Simulation summary

GGA-PBEsol run on tetragonal Au4Cu3Zn (I4/mmm, tetragonal) finished: energy of formation = -0.11 eV/atom
GGA-PBEsol run on VAsSiO (Pmma) finished: density of states within about 0.2 eV of the Fermi level = 0.501 states/eV per atom, spin polarisation near the Fermi level = 25.17 %, largest spin moment on one atom = 1.278 μB